Simulation summary

1. SeTeU (Pnma, no. 62): BEEF-vdW N(E) within ~0.4 eV of E_F 1.517 states/eV per atom, spin polarization ratio near the Fermi energy 91.33 %, highest spin magnetic moment among all atomic sites 2.175 μB
2. CsCl-type MnNi: BEEF-vdW N(E) within ~0.4 eV of E_F 0.702 states/eV per atom, spin polarization ratio near the Fermi energy -52.11 %, highest spin magnetic moment among all atomic sites 3.568 μB
3. TiCr₂ intermetallic (Fd3̄m, no. 227), vanadium substitutional on Cr, on 1 of 16 sublattice sites: DFT-HSE06 N(E) within ~0.4 eV of E_F 0.409 states/eV per atom
4. UNi4In (F-43m): HSEsol N(E) within ~0.4 eV of E_F 0.587 states/eV per atom